| formula | symmetry | case | theory | result |
|---|---|---|---|---|
| SrCa2ThS4 | P63/mmc | - | r2SCAN+rVV10 | magnetic moment 0.0 μB per atom |
| Os₂ZrSi | Fm3̄m, cubic | treated as non-magnetic | r2SCAN+rVV10 | density 13.88 g/cm³; cohesive energy 7.44 eV/atom |
| Tl2Ge(BO3)2 | R-3 | - | r2SCAN+rVV10 | magnetic moment 0.0 μB per atom |
| KMn2O4 | P21/m | - | r2SCAN meta-GGA | magnetic moment 0.0 μB per atom |